Computed values

Compound  Case  Method  Remark  Result
the reaction (CH3)2NNH2* → CH3N(CH2)NH2* + H* on W(110)  -  rev-vdW-DF2  not checked against measurements  reaction energy for separately adsorbed reactants and products -0.87 eV
step with initial state CH* and final state C* + H* on Ru (0001)  -  rev-vdW-DF2  not checked against measurements  reaction energy for separately adsorbed reactants and products 0.05 eV
SiHN(CH3)2* dissociation to N(CH3)2* + SiH* over the Ru/Si-terminated CsCl-type RuSi(110) slab  -  r2SCAN+rVV10//rev-vdW-DF2  not checked against measurements  reaction energy for separately adsorbed reactants and products 0.95 eV
elementary step SiICH2CHCH2* → CH2CHCH2* + SiI* on Si-terminated RhSi(011) in the MnP structure (b < a < c setting)  -  rev-vdW-DF2  not checked against measurements  reaction energy for separately adsorbed reactants and products 0.30 eV
elementary step CH3CCH3* + * → CH3CCH2* + H* on NiSi2(111) with Si termination  -  rev-vdW-DF2  not checked against measurements  reaction energy for separately adsorbed reactants and products -0.24 eV
Si0.5Ge0.5(100)-(2×1) with one Cl per dimer atom  etch step (*Ge)2GeCl2 → the surface without it + GeCl2(g) (GeCl2 leaving; once the site has reacted with 1 Cl2), at a site where one Ge atom starts bonded to Cl at 2.14, Cl at 2.25, Ge at 2.43, Ge at 2.53 Å, 1.22 nm² cell  rev-vdW-DF2//r2SCAN+rVV10  not checked against measurements; includes the strain of a crowded layer; one random arrangement of the alloy  ΔE to the adsorbed final state, prior to desorption -0.04 eV
reaction Al(C2H5)2(Cp)* → Al(C2H5)(Cp)* + C2H5* on Al-terminated RuAl(100)  -  rev-vdW-DF2  this method puts whole depositions too far uphill  reaction energy for separately adsorbed reactants and products 0.08 eV
a-Al2O3 (7.2 OH/nm²)  reaction OH* + Hacac → acac* + H2O (Hacac = acetylacetone (enol)), supercell area of 1.11 nm²  HSE06-D3(BJ)//r2SCAN+rVV10  not checked against measurements; one patch of a glass that a learned potential made; the slab has a lower form  E(separated products) − E(separated reactants), with the surface annealed -0.47 eV
reaction Al(hfac)(CH3)* → Al(CH3)* + hfac* on Rh(211)  hfac: hexafluoroacetylacetonate  optB88-vdW//rev-vdW-DF2  this method puts whole depositions too far uphill  reaction energy for separately adsorbed reactants and products 0.73 eV
elementary step SiI3CH3* → CH3* + SiI3* on Si-terminated PtSi(011) (b < a < c setting)  -  optB88-vdW//rev-vdW-DF2  not checked against measurements; a pose with a barely broken bond is lower  reaction energy for separately adsorbed reactants and products -1.36 eV
a-Si3N4 with 4.3 NH2/nm² and 4.3 NH/nm²  reaction Ru(dmbd)(CO)3 → Ru(dmbd)(CO)2* + CO (Ru(dmbd)(CO)3 = tricarbonyl(2,3-dimethylbutadiene)ruthenium) at a full inhibitor layer of acetic acid (bound by AcOH + NH2* → C2H3O2* + NH3; 4.3 per nm²), less one molecule per cell,, supercell area of 1.16 nm²  HSE06-D3(BJ)//r2SCAN+rVV10  not checked against measurements; its edge-sharing tetrahedra may be unusually reactive; one patch of a glass that a learned potential made; the slab has a lower form  E(adsorbed products) − E(separated reactants) 0.48 eV
bare copper(111)  reaction 2 CH3SO3* → C2H6SO3* + SO3* at a full inhibitor layer of methanesulfonic acid (bound by MeSO3H → CH3SO3* + ½ H2; 5.4 per nm²), supercell area of 1.48 nm²  r2SCAN+rVV10  this method missed its lab check on layers' densities and losses; other bonds change too; the products may lie far above their lowest places  ΔE_rxn (adsorbed products) 1.25 eV
bare RuO2(110)  etch step Cl2(g) → 2 Cl (each on 1 Ru) (Cl2 breaking its Cl-Cl bond), 1.18 nm² cell  r2SCAN+rVV10  not checked against measurements; r2SCAN+rVV10's magnetism here may be an artefact  reaction energy from the separated reactants to the product -3.17 eV
dissociation of adsorbed Mo(NH)Br into adsorbed Mo(NH) and Br on Mo/N-terminated β-Mo2N(001)  -  rev-vdW-DF2  this method puts whole depositions too far uphill; the program warned about an electronic state  reaction energy for separately adsorbed reactants and products 0.62 eV
the reaction N(CH3)2* + O* → CH3NCH2* + OH* on Mo(110)  -  optB88-vdW//rev-vdW-DF2  not checked against measurements  reaction energy for separately adsorbed reactants and products 0.42 eV
the reaction H2* + Cl* → HCl* + H* on Si-terminated Mo3Si(110)  -  optB88-vdW//rev-vdW-DF2  not checked against measurements  reaction energy for separately adsorbed reactants and products 1.11 eV